| compound | case | functional | remark | quadrupole coupling eQVzz/h of ¹⁷O [MHz] | field-gradient asymmetry η |
|---|---|---|---|---|---|
| baddeleyite-type HfO2 | Mg-Y pair (Mg_Hf–Y_Hf), charge 0, spin 1/2, about C1 symmetry, nucleus: O with 1 O at 1.32 Å, 1 Hf at 2.29 Å and 1 Mg at 2.30 Å, with the most spin | HSE06 | the sign means little, as η is near 1 | 15.1 | 0.98 |